We ran r2SCAN+rVV10 on a freestanding HfO2 membrane with (101) faces and 8 cation layers, derived from the polar oIII polymorph (Pca2_1) (P ∥ c, 2 H2O(ads) per face and 1 H⁺ transferred (+ face → − face) per 36 Å² cell) (remark: not checked against measurements) and found that its effective coordination number in cation layer 1, counted from the positively polarized surface is 5.8, its effective coordination number in cation layer 2, counted from the positively polarized surface is 6.8, its effective coordination number in cation layer 3, counted from the positively polarized surface is 6.8, its effective coordination number in cation layer 4, counted from the positively polarized surface is 6.8, its effective coordination number in cation layer 5, counted from the positively polarized surface is 6.8 and its effective coordination number in cation layer 6, counted from the positively polarized surface is 6.8.
We ran r2SCAN+rVV10 on a free-standing (111) film of 5 cation layers cut from polar orthorhombic (Pca21) ZrO2 (polar axis c, 1×2 cell, with 1 × (OH⁻ added on the positive face and H⁺ added on the negative face) per 92 Å² cell) (remark: not checked against measurements) and found that its effective coordination number in cation layer 1, counted from the positively polarized surface is 5.8, its effective coordination number in cation layer 2, counted from the positively polarized surface is 6.7, its effective coordination number in cation layer 3, counted from the positively polarized surface is 6.7, its effective coordination number in cation layer 4, counted from the positively polarized surface is 6.7 and its effective coordination number in cation layer 5, counted from the positively polarized surface is 5.8.